First-principles data

We ran PBE+D3(BJ) on HfPtS2Te2 (Pm) and found that its mean interlayer d-spacing is 6.012 Å.
We ran PBE+D3(BJ) on Zr3TaTe8 (P2/m) and found that its mean interlayer d-spacing is 6.528 Å.
When GeBiSbTe4 (Cm) is calculated with rev-vdW-DF2, the mean interlayer d-spacing is 13.88 Å.
We ran PBE+D3(BJ) on MoSSe (C2/m) and found that its mean interlayer d-spacing is 6.241 Å.
When Bi4SeTe5 (Pm) is calculated with PBE+D3(BJ), the mean interlayer d-spacing is 9.989 Å.
When ZrTiSe2Te2 (Pm) is calculated with PBE+D3(BJ), the mean interlayer d-spacing is 6.251 Å.
We ran PBE+D3(BJ) on VSnS4 (C2/m) and found that its mean interlayer d-spacing is 5.420 Å.
When ZrSn3S8 (C2/m) is calculated with r²SCAN+D3(BJ), the mean interlayer d-spacing is 5.933 Å.
We ran r²SCAN+rVV10 on Sn2PtS3Se3 (Cm) and found that its mean interlayer d-spacing is 5.902 Å.
We ran PBE+D3(BJ) on HfZrSe2Te2 (C2/m) and found that its mean interlayer d-spacing is 6.418 Å.
We ran rev-vdW-DF2 on Ge4S2SeTe (Pm) and found that its mean interlayer d-spacing is 11.23 Å.
We ran PBE+D3(BJ) on Hf3S5Te (Cm) and found that its mean interlayer d-spacing is 6.047 Å.
We ran PBE+D3(BJ) on As2Se3 (C2/m) and found that its mean interlayer d-spacing is 6.567 Å.
We ran PBE+D3(BJ) on InNbP2Br2 (Pm) and found that its mean interlayer d-spacing is 6.015 Å.
We ran PBE+D3(BJ) on TiSnSe4 (P2/m) and found that its mean interlayer d-spacing is 5.812 Å.
We ran PBE+D3(BJ) on Sb4SeSTe4 (Pm) and found that its mean interlayer d-spacing is 9.823 Å.
We ran PBE+D3(BJ) on BiSbSe2Te (C2/m) and found that its mean interlayer d-spacing is 9.600 Å.
We ran PBE+D3(BJ) on Bi3SbSeTe5 (Pm) and found that its mean interlayer d-spacing is 10.01 Å.
When SnPtSe4 (P2/c) is calculated with rev-vdW-DF2, the mean interlayer d-spacing is 5.753 Å.
We ran r²SCAN+rVV10 on molybdic oxide-II (P21/m) and found that its mean interlayer d-spacing is 6.880 Å.
When MoReS2Se2 (Cm) is calculated with PBE+D3(BJ), the mean interlayer d-spacing is 6.213 Å.
We ran PBE+D3(BJ) on Bi3SbTe6 (Cm) and found that its mean interlayer d-spacing is 10.04 Å.
We ran r²SCAN+D3(BJ) on Hf2ZrSSe5 (Cm) and found that its mean interlayer d-spacing is 6.151 Å.
We ran r²SCAN+D3(BJ) on ZrSSe (C2/m) and found that its mean interlayer d-spacing is 6.035 Å.
We ran PBE+D3(BJ) on Bi4InSbTe9 (Cm) and found that its mean interlayer d-spacing is 10.02 Å.
We ran PBE+D3(BJ) on Hf2TiS6 (C2/m) and found that its mean interlayer d-spacing is 5.682 Å.
We ran PBE+D3(BJ) on WAsBr (Pm) and found that its mean interlayer d-spacing is 6.191 Å.
We ran r²SCAN+D3(BJ) on Sb3GaSe4Te2 (Cm) and found that its mean interlayer d-spacing is 9.689 Å.
When PtSSe (C2/m) is calculated with rev-vdW-DF2, the mean interlayer d-spacing is 4.954 Å.
When Hf2TiSe6 (C2/m) is calculated with PBE+D3(BJ), the mean interlayer d-spacing is 6.003 Å.
We ran PBE+D3(BJ) on HfSSe (P2/m) and found that its mean interlayer d-spacing is 5.942 Å.
We ran PBE+D3(BJ) on In5GaSe6 (Cm) and found that its mean interlayer d-spacing is 8.259 Å.